VCu3Te2Se2 (No. 35)
functional: r2SCAN shifted to the HSE06 gap
theoretical energy difference ΔE (absorption onset minus band gap): 0.54 eV
optical absorption edge at 10 μm⁻¹ (direct transitions only): 1.96 eV
direct absorption coefficient at 589 nm: 29 per μm
ideal PCE at 0.5 μm absorber thickness (direct transitions only): 18.0 %

PtCo2Zr5 (No. 140)
functional: DFT (r2SCAN)
N(E_F): 1.06 per eV per atom